First-principles data

- rhombohedral Hf$_2$CN (space group R$\bar{3}$m, no. 166): OFR2 mean atomic volume 12.0 Å3/atom
- MgCrO4 (space group I41/a): r2SCAN net spin moment 0.00 μB/atom